Calculated properties

BAl3N3P [Amm2]; r²SCAN+rVV10; volume: 11.1 Å³/atom